Simulation summary

compound, symmetry, system, functional, work function [eV]
SrPd2Sn(10-13) surface, "P6_3/mmc, no. 194", -, r²SCAN, 3.59
AgO, P21/c, (111) surface, r²SCAN, 5.89
NaAu2(311) surface, "Fd-3m, no. 227", -, r²SCAN, 3.90
SrPd2As2(100) surface, "P4/nmm, no. 129", -, r²SCAN, 4.04
Sr2Pd2In(110) surface, "C2/c, no. 15", -, r²SCAN+rVV10, 2.38
Pd5B2(110) surface, "C2/c, no. 15", -, r²SCAN, 4.57
BaCu2P4, Fddd, (101) surface, r²SCAN, 4.00
Dy6Co2Ga(100) surface, "Immm, no. 71", -, r²SCAN, 2.86
CaNb2Ga4(101) surface, "I4/mmm, no. 139", -, r²SCAN, 3.15
HfNiB2(111) surface, "Cmcm, no. 63", spin polarisation off, r²SCAN, 4.11
HfTi2Ni2(20-1) surface, "C2/m, no. 12", spin polarisation off, r²SCAN, 3.35
V4ZnSi7(26-1) surface, "C2/c, no. 15", -, r²SCAN, 4.41